Crystal	Space group	System	Theory	Remark	Substitution energy [eV]
Y3InN4	R-3m	Sn substituting for Y (site 1 of 2), 1 in 12	DFT-LDA	doubtful: it includes the strain energy of another functional's geometry	4.61
YScSi2O7	C2	Si-site Al (Al_{Si}), 1-in-6 replacement	vdW-DF-cx	doubtful: it includes the strain energy of another functional's geometry	2.33
AlP (aluminum phosphide)	Imm2	P-site Te (Te_{P}), doped at 1 in 16, biaxially strained by +0.8% in the (110) plane	WC	doubtful: it includes the strain energy of another functional's geometry	1.27
Cu2AgTaSe4	P-42m	Ta-site Mo (Mo_{Ta}), 1-in-4 replacement	DFT (PBEsol)	-	1.99
ScInN2	R-3m	Sc-site Hf (Hf_{Sc}), 1-in-7 replacement	DFT (PBE)	doubtful	0.89
anti-CdI2-type tantalum hemicarbide	-	Ta-site W (W_{Ta}), 1-in-18 replacement	DFT (PBEsol)	-	0.73
WSiC2	P6_3mc	W-site Cr (Cr_{W}), 1-in-8 replacement	optB86b-vdW	doubtful: it includes the strain energy of another functional's geometry	0.00
BiTe (bismuth monotelluride)	P-3m1	Te-site I (I_{Te}) (site 3 of 3), 1-in-18 replacement	DFT (r2SCAN)	doubtful: it includes the strain energy of another functional's geometry	0.27
Ga2Al3As5	Cm	Ga-site Si (Si_{Ga}) (site 2 of 2), 1-in-6 replacement	DFT (PBEsol)	doubtful	1.36
NbWS2Se2	P3m1	Se-site P (P_{Se}) (next to 3 Nb), 1-in-8 replacement	PET-MAD-S 1.6 (machine-learned potential)	doubtful: it includes the strain energy of another functional's geometry	1.31
HfZrSi2S2	P4mm	Zr-site Ti (Ti_{Zr}), 1-in-4 replacement	DFT (PBE)	-	0.92
CdInGaSe4	I-4	Ga-site Pb (Pb_{Ga}), 1-in-5 replacement	PET-OMat-S (machine-learned potential)	-	1.40